1. TiO2 [Pca21, #29], external pressure of 6 GPa: LDA (remark: doubtful: it includes the strain energy of another functional's geometry) enthalpy relative to the fluorite phase -183.4 meV/atom
2. HfO2 [P42/nmc, #137], external pressure of 9 GPa: PBEsol enthalpy relative to the fluorite phase -10.18 meV/atom